Calculated properties

Q: What does LAK on r2SCAN geometries give for a Ga atom (bonded to 5 O; 3.00 Å from the defect) at interstitial H (charge -1; as H on metal; nearest metals Ga at 1.7 Å, Zn at 1.7 Å, Ga at 3.0 Å, Ga at 3.1 Å and Ga at 3.2 Å) in amorphous Ga-Zn oxide (Ga:Zn = 5:1) (remark: such values missed their lab check; a learned potential made the glass; usually not the lowest form at this charge; includes a lasting rearrangement of the glass)?
A: The quadrupole coupling C_Q of ⁷¹Ga is -17.7 MHz.

Task: estimate the DFT-r2SCAN result for a Ga atom (bonded to 4 O; 3.74 Å from the defect) at interstitial H (charge -1; as H on metal; nearest metals Zn at 1.7 Å, Zn at 1.7 Å, In at 3.2 Å, In at 3.2 Å and Zn at 3.5 Å) in amorphous In-Ga-Zn oxide (In:Ga:Zn = 2:1:2) (remark: such values missed their lab check; a learned potential made the glass; usually not the lowest form at this charge).
Answer: quadrupole coupling C_Q of ⁷¹Ga 17.7 MHz and field-gradient asymmetry η 0.31

Q: What does LAK on r2SCAN geometries give for a Ga atom (bonded to 4 O; 3.43 Å from the defect) at an O vacancy (charge +2; the missing O was bonded to 2 In and 2 Ga; nearest metals Ga at 2.3 Å, In at 2.3 Å, Ga at 2.4 Å, In at 2.6 Å and Ga at 3.4 Å) in In-Ga-O in the amorphous phase (In:Ga at. ratio 3:1) (remark: such values missed their lab check; a learned potential made the glass; includes a lasting rearrangement of the glass)?
A: The quadrupole coupling C_Q of ⁷¹Ga is 17.8 MHz.

Q: What does DFT-r2SCAN give for a Ga atom (bonded to 5 O at 1.86 to 2.01 Å) in a-Ga2O3 (sample 8, generated by quenching, no defect introduced) (remark: such values missed their lab check; a learned potential made the glass)?
A: The quadrupole coupling C_Q of ⁷¹Ga is 10.7 MHz and the field-gradient asymmetry η is 0.26.